MgCu2Au8 (C2/m) | r2SCAN | bulk elastic modulus 143 GPa
CoGa2Al6 (P-62m) | r2SCAN | bulk elastic modulus 86 GPa
Zr2TiAgC (P4/mmm) | r2SCAN | bulk elastic modulus 149 GPa
SrYNi2P2 (P63/mmc) | r2SCAN | bulk elastic modulus 104 GPa
AlGeP (P3m1) | r2SCAN | bulk elastic modulus 83 GPa
Hf4RuIr3 (I4/mmm) | r2SCAN | bulk elastic modulus 197 GPa
CoMnTeO6 (P42nm) | r2SCAN+U | bulk elastic modulus 203 GPa
C6H11BrN2O (P-1) | r2SCAN+rVV10 | bulk elastic modulus 13 GPa